Benchmark for V3Co (Pm-3n)

### Lattice constant a
| source | value | notes |
|---|---|---|
| r2SCAN | 4.616 Å | calculated |
| PBEsol | 4.59 Å | calculated |
| PBE | 4.648 Å | calculated |
| measured | 4.675 Å | cubic |
| measured | 4.68 Å | A15 |